formula & space group & case & method & calculated band gap E$_g$ [eV] \\
\hline
SrCu2Sn & P63/mmc & (10-10) surface, 7.6 Å film & hybrid DFT (HSE06) & 0.0 \\